DFT results

Compound & System & Theory & Remark & Orders of magnitude by which uptake on Mo(110) is faster than on Si3N4 at 150 °C \\
\hline
bare Mo(110) against amorphous Si3N4 having 4.3 NH2 and 4.3 NH sites per nm² & initial uptake of Mo(C6H6)2 after the inhibitor acetic acid (100 Pa; a layer with a one-molecule gap in each cell wherever it stays), precursor pressure of 10 Pa & transition-state theory on optB88-vdW//r2SCAN+rVV10 (no better than guessing on published processes) & r2SCAN+rVV10 missed its lab check on sticking probabilities; first steps on ideal surfaces, not a film's selectivity; one patch of a glass that a learned potential made; the slab has a lower form; this approach missed its lab check on selectivity; uptake on Si3N4 is rough & 1.8 \\